Simulation summary

Formula	Space group	Functional	Result
LaCr2AmO6	Pmc21, no. 26	r2SCAN+U	local magnetic moment on Am 5.47 Bohr magnetons
FeCo2Pt5	Pbam, no. 55	DFT-r2SCAN	local magnetic moment on Fe 3.39 Bohr magnetons; local magnetic moment on Co 2.20 Bohr magnetons
LaCr3(BO3)4	R32	r2SCAN+U	local magnetic moment on Cr 2.43 Bohr magnetons
AgMnO3	P-1	r2SCAN+U	local magnetic moment on Ag -0.39 Bohr magnetons; local magnetic moment on Mn 2.58 Bohr magnetons
Rb2GaPuCl6	P21/c, no. 14	r2SCAN+U	local magnetic moment on Pu 4.71 Bohr magnetons
La4FeCl5	C2/m, no. 12	r2SCAN+rVV10	local magnetic moment on Fe 1.18 Bohr magnetons
Tl3PaV2Te6	C2/m, no. 12	r2SCAN+rVV10	local magnetic moment on Pa 0.49 Bohr magnetons; local magnetic moment on V 2.55 Bohr magnetons
Co3Ni2Pd	C2/m, no. 12	DFT-r2SCAN	local magnetic moment on Pd 0.28 Bohr magnetons
Eu4AsSe3	I4/mmm, no. 139	r2SCAN+rVV10	local magnetic moment on As -0.16 Bohr magnetons
Rb2KPuBr6	P21/c, no. 14	r2SCAN+rVV10	local magnetic moment on Pu 4.79 Bohr magnetons
CsTcF6	R-3m, no. 166	DFT-r2SCAN	local magnetic moment on Tc 1.09 Bohr magnetons; local magnetic moment on F 0.06 Bohr magnetons
CeGd4N5	I4/m, no. 87	DFT-r2SCAN	local magnetic moment on Ce 0.41 Bohr magnetons; local magnetic moment on Gd 6.94 Bohr magnetons
HfNiRh4Zn2	P4/mmm	DFT-r2SCAN	local magnetic moment on Hf -0.07 Bohr magnetons; local magnetic moment on Ni 1.17 Bohr magnetons; local magnetic moment on Rh 0.35 Bohr magnetons
K2Au2NpTe4	C2/m, no. 12	r2SCAN+rVV10	local magnetic moment on Np 3.61 Bohr magnetons
Hf2VFe3	R-3m, no. 166	DFT-r2SCAN	local magnetic moment on Hf -0.34 Bohr magnetons; local magnetic moment on V -1.18 Bohr magnetons; local magnetic moment on Fe 2.30 Bohr magnetons
AuCu3-type PuPt3	-	DFT-r2SCAN	local magnetic moment on Pu 4.34 Bohr magnetons; local magnetic moment on Pt -0.07 Bohr magnetons
Hf3Fe2Zn3	P-62m, no. 189	DFT-r2SCAN	local magnetic moment on Hf -0.17 Bohr magnetons; local magnetic moment on Fe 2.06 Bohr magnetons
BaCoCr2O8	C2/m	r2SCAN+U	local magnetic moment on Co 2.59 Bohr magnetons; local magnetic moment on Cr 0.05 Bohr magnetons
NaPuMoO4(SeO4)	I-4, no. 82	r2SCAN+U	local magnetic moment on Pu 4.46 Bohr magnetons
Rb2KNbOF5	I4mm, no. 107	DFT-r2SCAN	local magnetic moment on Nb 0.39 Bohr magnetons; local magnetic moment on O -0.05 Bohr magnetons
CrMnRuGe	F-43m	DFT-r2SCAN	local magnetic moment on Cr -2.73 Bohr magnetons; local magnetic moment on Mn 3.59 Bohr magnetons; local magnetic moment on Ru 0.20 Bohr magnetons; local magnetic moment on Ge 0.07 Bohr magnetons
YSc2HfS6	R3, no. 146	DFT-r2SCAN	local magnetic moment on Y 0.05 Bohr magnetons; local magnetic moment on Hf 0.13 Bohr magnetons
Mn2CrTiTe6	R3, no. 146	r2SCAN+rVV10	local magnetic moment on Cr 3.34 Bohr magnetons; local magnetic moment on Ti 0.75 Bohr magnetons
Na3Ca(BO3)2	P-3m1	DFT-r2SCAN	local magnetic moment on O 0.12 Bohr magnetons
Rb2MnU2Se6	C2/m, no. 12	r2SCAN+rVV10	local magnetic moment on Mn 4.45 Bohr magnetons; local magnetic moment on U 2.07 Bohr magnetons
HfCoGe	Pnma, no. 62	DFT-r2SCAN	local magnetic moment on Co 1.01 Bohr magnetons
Gd2AuGe	Amm2, no. 38	DFT-r2SCAN	local magnetic moment on Ge -0.11 Bohr magnetons
FeCo2Pt8	C2/m, no. 12	DFT-r2SCAN	local magnetic moment on Fe 3.49 Bohr magnetons; local magnetic moment on Co 2.26 Bohr magnetons
Ni2GaO4	Fd-3m, no. 227	r2SCAN+U	local magnetic moment on Ni 1.48 Bohr magnetons
TlPbVBr6	P312, no. 149	r2SCAN+U+rVV10	local magnetic moment on V 1.87 Bohr magnetons
Li3Pu3SnS8	R-3m, no. 166	DFT-r2SCAN	local magnetic moment on Pu 4.70 Bohr magnetons; local magnetic moment on Sn 0.04 Bohr magnetons
La4FeZn	C2/c, no. 15	DFT-r2SCAN	local magnetic moment on Fe 2.37 Bohr magnetons; local magnetic moment on Zn 0.08 Bohr magnetons